Formula  Space group  System  Method  Remark  Result
indium gallium zinc oxide  P2/m  F–Si complex ($\mathrm{F_{i}}$–$\mathrm{Si_{Ga}}$), Ga and Zn ordered in rows, charge +1, spin 1/2, about C1 symmetry, nucleus: Si with 4 O at 1.64 to 1.68 Å, part of the defect, 4.23 Å from the atom with the most spin  HSE06  a lower, rearranged state exists; the isotropic part lacks core polarization  isotropic hyperfine interaction with the ²⁹Si nucleus 0.30 MHz; axial component b of the ²⁹Si hyperfine tensor (A∥ = a + 2b) -0.15 MHz
bare Ni(100) following sulfur adsorption, 4.2 × 10¹⁴ cm⁻² S added  -  removal of one surface atom as Ni(g), surface area of 0.96 nm² per cell  RPBE//r²SCAN+rVV10  not checked against measurements; an upper bound; its electronic state is in doubt  lowest removal energy found among the sites, with any ligands supplied by the surface 4.96 eV
breakdown of CHCC already adsorbed on copper (111) into CH* and C2*  -  -  optB88-vdW//rev-vdW-DF2  the same calculation in rev-vdW-DF2 missed its lab check  activation energy (E$_{a}$) relative to the adsorbed reactant state 1.80 eV
solid Zn(C11H25NPSe)2 (C11H25NPSe has SMILES CC(C)N=P([Se-])(C(C)(C)C)C(C)(C)C)  -  molecular crystal, space group P21  r²SCAN+rVV10//rev-vdW-DF2  the same calculation in rev-vdW-DF2 missed its lab check on differences between like compounds  static energy of sublimation ΔE$_{sub}$, phonons and molecular vibrations excluded 153.9 kJ/mol; ΔH$_{sub}$(298 K) 151.7 kJ/mol
N_O in amorphous In-Zn oxide (In:Zn = 1:1)  -  at an O position whose bonds to In were 2.08, 2.09, 2.26 and 2.33 Å long before the defect was created  r²SCAN  a learned potential made the glass; not checked against measurements, and a related check on crystals missed; a single hole may be bound too weakly; one site in one model  donor level (+/0) below E$_{c}$ 0.62 eV; donor level (+/0) above E$_{v}$ 0.29 eV
gas-phase dissociative electron attachment e⁻ + SnMe2F → SnMeF + CH3⁻  -  -  r²SCAN-D4//ωB97X-D3(BJ)  not checked against measurements  0 K thermochemical threshold energy 1.40 eV
a single Pt adatom on Pt(110)-(1×2), with missing rows  -  -  transition-state theory on PBEsol with r²SCAN+rVV10's prefactor  the same calculation in r2SCAN+rVV10 missed its lab check on barriers  hop frequency per pathway in the second easiest direction at 25 °C 1.6e-15 s⁻¹; hop frequency per pathway in the second easiest direction at 100 °C 4.6e-10 s⁻¹; hop frequency per pathway in the second easiest direction at 250 °C 0.00080 s⁻¹; hop frequency per pathway in the second easiest direction at 400 °C 2.3 s⁻¹
an O vacancy with added 2 F near the interface of amorphous Al2O3 on bixbyite In2O3(001)  -  4.7 Å into the bixbyite In2O3 from interface 1  HISS  one site in one model; not checked against measurements  total detachment energy of 2 F to free atoms at unchanged charge state 0 9.85 eV; binding energy (positive if bound) relative to 2 free F atoms (Fermi level at the VBM of bixbyite In2O3) 3.16 eV; binding energy (positive if bound) relative to 2 free F atoms (Fermi level at mid-gap of bixbyite In2O3) 6.71 eV; binding energy (positive if bound) relative to 2 free F atoms (Fermi level at the CBM of bixbyite In2O3) 9.85 eV
TiTaN$_{2}$ (titanium tantalum nitride)  I4$_{1}$/amd  ordered alloy  r²SCAN  -  formation energy per atom -1.50 eV atom⁻¹
breakdown of CH$_{2}$OH already adsorbed on ruthenium (10$\bar{1}$1) into CH$_{2}$* and OH*  -  -  r²SCAN+rVV10//rev-vdW-DF2  the same calculation in rev-vdW-DF2 missed its lab check  activation energy (E$_{a}$) relative to the adsorbed reactant state 0.48 eV
gamma-MoNi$_{3}$  -  in the setting with a < b  LAK  not checked against measurements  ballistic conductance per unit area across the (001) plane 0.393 ×10¹⁵ S/m²; ballistic conductance per unit area across the (100) plane 0.471 ×10¹⁵ S/m²; ballistic conductance per unit area across the (010) plane 1.18 ×10¹⁵ S/m²; ballistic conductance per unit area across the (110) plane 0.817 ×10¹⁵ S/m²; ballistic conductance per unit area across the (101) plane 0.460 ×10¹⁵ S/m²; ballistic conductance per unit area across the (011) plane 0.817 ×10¹⁵ S/m²
the gas-phase dissociative electron attachment e⁻ + Zr(OH)3 → Zr(OH)2⁻ + OH  -  -  CCSD(T)//ωB97X-D3(BJ)  not checked against measurements  0 K thermochemical threshold energy 5.06 eV
reaction Ti(N(CH3)2)2Cl2(g) + 11/3 [Al(CH3)2Cl]2(g) + 9/2 H2(g) → Al3Ti(s) + 11/3 Al(CH3)Cl2(g) + 2/3 AlCl3(g) + 2 CH3NCH2(g) + 11 CH4(g)  -  -  ωB97M-V with measured sublimation enthalpies and rev-vdW-DF2's formation energy of the solid  this method missed its lab check  reaction enthalpy ΔH at T = 298 K 0.84 eV
amorphous Si$_{3}$N$_{4}$ with areal densities of 4.3 × 10¹⁴ NH$_{2}$/cm² and 4.3 × 10¹⁴ NH/cm²  -  C atom (bonded to 3 H and N; C-N 1.46 Å) of intact adsorbed Hf(NMe2)4, surface coverage 0.86 nm⁻²  HSE06 ΔSCF on r²SCAN+rVV10 geometries  not checked against measurements; one small patch, and a learned potential made the glass; the surface is metastable, as it has a lower form; a bond of the surface opens  C 1s BE shift from C attached to 3 H and one N in TDMAHf vapor -1.73 eV
C$_{2}$H$_{2}$* → 2 CH* on W(110)  -  -  harmonic transition-state theory on r²SCAN+rVV10//rev-vdW-DF2  the same calculation in rev-vdW-DF2 missed its lab check on barriers  lg(k$_{fwd}$/s⁻¹) at 200 °C 2.2; lg(k$_{fwd}$/s⁻¹) at 300 °C 4.2; lg(k$_{fwd}$/s⁻¹) at 400 °C 5.5; log10(k$_{rev}$/s⁻¹) at 300 °C, per site at unit coverages 0.0; log10 of the reaction probability per incident gas molecule at 300 °C 0.0
gaseous Ru(chd)⁺  -  doublet, cation of: (1,3-cyclohexadiene)ruthenium  ωB97X-D3(BJ)  -  smallest ruthenium–carbon internuclear separation (central atom to ligand) 2.090 Å; maximum centre-to-ligand Ru–C distance 2.096 Å